First-principles data

r²SCAN+rVV10 gives wurtzite AlN with Si on 6.25% of the cation sites and compensating vacancies on 2.08% of the cation sites (stress-free, one quasi-random Al44Si3N48 cell) (remark: not checked against measurements) an a-axis lattice parameter of 3.095 angstrom and a lattice constant c of 4.966 angstrom.
r²SCAN predicts that zb-AlN:In with In on 25% of cation sites (zero pressure, one Al36In12N48 SQS) (remark: not checked against measurements) has an a-axis lattice parameter of 4.522 angstrom.
GGA-PBEsol predicts that layered hexagonal (held flat) Ga0.75Sc0.25N with Y on 2.08% of the cation sites (stress-free, one quasi-random Ga35Sc12YN48 cell) (remark: not checked against measurements) has an a-axis lattice parameter of 3.433 angstrom and a lattice constant c of 4.571 angstrom.
r²SCAN predicts that CaZnSn (#194) has an a-axis length of 4.537 angstrom and a lattice parameter c of 8.448 angstrom.
GGA-PBEsol gives layered hexagonal (held flat) AlN with La on 16.7% of the cation sites, with the dopants filling adjacent basal planes in turn (stress-free, Al40La8N48 cell) (remark: not checked against measurements) an a-axis lattice parameter of 3.479 angstrom and a lattice constant c of 4.479 angstrom.
DFT-LDA gives Hf-doped rutile TiO2 (1 Hf replacing Ti in 8 formula units) ((001) thin film at an equibiaxial strain of 0%, C2/m phase, axes of the rutile prototype with a ≤ b) (remark: not checked against measurements) a cell length a of 4.587 angstrom, a unit cell parameter b of 4.587 angstrom, a lattice parameter c of 2.955 angstrom, a cell volume per formula unit of 31.09 Å³ and a greatest deviation of any interaxial angle from 90° of 0.4 deg.
DFT-LDA gives polar orthorhombic (Pca21) HfO2 with Gd on 6.25% of the cation sites and compensating vacancies on 1.56% of the O sites ((001) film, in-plane biaxial strain -1%, a single quasi-random Hf30Gd2O63 configuration) (remark: not checked against measurements) an a-axis lattice parameter of 5.147 angstrom, a b-axis lattice parameter of 4.946 angstrom and a lattice constant c of 5.065 angstrom.
r²SCAN gives zinc blende GaN co-doped with 6.25% Zn and 2.08% Mo on the cation sites (zero pressure, one Ga44Zn3MoN48 SQS) (remark: not checked against measurements) an a-axis lattice parameter of 4.512 angstrom.
DFT-LDA gives polar o-ZrO2 co-doped on the cation sublattice with Y (6.25%) and Ta (6.25%) ((001) film, in-plane biaxial strain 0%, a single quasi-random Zr28Y2Ta2O64 configuration) (remark: not checked against measurements) an a-axis lattice parameter of 5.216 angstrom, a b-axis lattice parameter of 5.024 angstrom and a lattice constant c of 5.039 angstrom.
DFT-LDA gives the anatase phase of TiO2 ((001) film strained 50% of the way to the lattice of SrVO3, space group I41/amd, the ideal anatase cell's axes a ≤ b) (remark: not checked against measurements) a cell length a of 3.759 angstrom, a unit cell parameter b of 3.759 angstrom, a lattice parameter c of 9.395 angstrom and a cell volume per formula unit of 33.19 Å³.
GGA-PBEsol gives SrHfO3 perovskite with 1 Sr on Hf sites and 1 oxygen vacancy per 8 f.u. (minimum-energy configuration among those sampled, fully optimized, P1 symmetry, a ≤ b ≤ c in pseudocubic notation) (remark: not checked against measurements) a cell length a of 4.078 angstrom, a unit cell parameter b of 4.107 angstrom, a lattice parameter c of 4.132 angstrom, a cell volume per formula unit of 69.20 Å³, a mean bridging-anion bond angle between neighbouring octahedra of 154.8 deg and a greatest deviation of any interaxial angle from 90° of 0.6 deg.
GGA-PBEsol gives Zn/V co-doped rocksalt AlN with 16.7% Zn and 8.33% V on the cation sites (zero pressure, one Al36Zn8V4N48 SQS) (remark: not checked against measurements) an a-axis lattice parameter of 4.105 angstrom.